Calculated properties

HSE06 gives Fe2NbZr (P4/mmm) (remark: doubtful) a net magnetic moment μ of 0.8 μB/atom. TASK gives FeAgI4 (I-4) (remark: not the ground state) a net magnetic moment μ of 0.8 μB/atom. PBEsol+SOC gives IrRuMoMg (F-43m) (with the lattice vectors of MgTaRuIr) a net magnetic moment μ of 0.0 μB/atom. r²SCAN predicts that Na2Rh (Fm-3m) (at 1 GPa) has a net magnetic moment μ of 0.3 μB/atom.